First-principles data

HSE06 on r2SCAN geometries gives an O atom (bonded to 2 Ga and 1 Zn; 2.78 Å from the defect) at an O vacancy holding one H (charge -1; as H on metal; the missing O was bonded to 1 In, 2 Ga and 1 Zn; nearest metals Ga at 1.8 Å, In at 2.5 Å, Ga at 2.5 Å, Zn at 2.7 Å and Zn at 2.9 Å) in amorphous InGaZnO4 of low density (5.53 g/cm³) (remark: such values missed their lab check; a learned potential made the glass; it may ionize in a larger cell; metals trap two of the electrons, and in HSE06 such forms are almost never as stable as charge +1; includes a lasting rearrangement of the glass) a C_Q (e²qQ/h) of ¹⁷O of 5.17 MHz.
DFT (PBEsol) predicts that an Auᵢ center in wurtzite aluminium nitride (in the lowest-lying minimum on its diffusion path) (remark: not checked against measurements) has a charge-state +1 relaxation volume, Fermi level pinned to the valence band edge of 19.9 Å^3 and a relaxation volume of the defect with charge +1, electron chemical potential at the CBM of 26.5 Å^3.
CCSD(T)//ωB97X-D3(BJ) predicts that the gas-phase conversion of MoF₆ to Mo(HCOO)F₅ via protonolysis by HCOOH with release of HF (remark: the same calculation in ωB97M-V missed its lab check on transition metals' reaction enthalpies) has a ΔH of reaction at 298 K of 27.9 kJ mol⁻¹.
r2SCAN+rVV10 predicts that the reaction Si-N + H2O → Si-OH + H-N of one molecule with one Si-N bond in amorphous SiBCN with 8% H (modelled as Si28B24N54C8H10) (at one 1.84 Å bond picked for a low transition state, with the attacked Si bonded to 4 N, and the leaving N to 3 Si at angles of 108° and 129° to the bond, in the product) (remark: the glass is a bond-switching model) has a Si–N distance (attacked atom to leaving atom) of 3.25 Å, a Si–O_mol distance at the attacked Si of 1.66 Å, a distance of the transferred hydrogen atom from the molecule's oxygen atom of 1.88 Å and a distance d(N–H) between the leaving and transferred atoms of 1.01 Å.